First-principles data

Task: estimate the r²SCAN+rVV10 result for the (0001) surface of CsMgSiTe3 in P-31m.
Answer: semilocal IP 1.94 eV and depth of the conduction band minimum below the vacuum level in semilocal DFT -0.17 eV

Task: estimate the evGW0 from r²SCAN result for Zn3PCl2F in Pm, no. 6.
Answer: evGW0 direct band gap 2.99 eV

Q: What does r²SCAN give for Rb3NbTeS3 in F-43m?
A: The high-frequency dielectric constant ε∞ (r2SCAN) is 3.93.

Q: What does B3LYP give for Ca26ZrC27Se9 in P-6m2, no. 187?
A: The average volume per atom is 19 A^3/atom.

Q: What does r²SCAN+U give for Mg2MnGeO6 in R3, no. 146?
A: The bulk modulus B is 203 GPa.

Q: What does r²SCAN give for MnFe6Co4Al in Pmm2?
A: The magnetization M is 0.0 μ_B/atom.

Task: estimate the r²SCAN+D4 result for Ti4Sb7Se17 in P3, no. 143.
Answer: calculated density 5.35 g/cm³, formation energy with respect to competing phases 77 meV/atom and total DOS at the Fermi energy 0.38 per eV per atom

Q: What does GGA-PBEsol give for Hg2Nb2O7 pyrochlore?
A: The magnetization M is 0.0 μ_B/atom.

Q: What does r²SCAN+rVV10 give for GeAs2O7 in P-1, no. 2?
A: The calculated density is 4.32 g/cm³, the formation energy with respect to competing phases is 8 meV/atom and the atomisation energy per atom is 4.46 eV/atom.

Q: What does the study of doping limits (r²SCAN+rVV10, against HSE06's band edges) give for pyrite-type CdSe2 in Pa-3?
A: The Fermi-level limit for hole doping, measured upward from the top of the valence band is -0.46 eV.

Q: What does r²SCAN give for LaAgBiSb3O11 in P23, no. 195?
A: The E_f is -1.8 eV/atom.

Q: What does r²SCAN give for L12 yttrium trialuminide?
A: The G is 71 GPa and the modulus of elasticity in tension is 166 GPa.

Q: What does r²SCAN+rVV10 give for MgGa2Hf2Se8 in P-3m1, no. 164?
A: The average volume per atom is 25 A^3/atom.

Q: What does r²SCAN+rVV10 give for AcPS in Pnma, no. 62?
A: The E_f is -1.9 eV/atom.

Q: What does r²SCAN give for LaIr3 in R-3m, no. 166?
A: The E_f is -0.6 eV/atom.

Task: estimate the r²SCAN result for Sc2Zr3C5 in R-3m.
Answer: G 128 GPa and modulus of elasticity in tension 316 GPa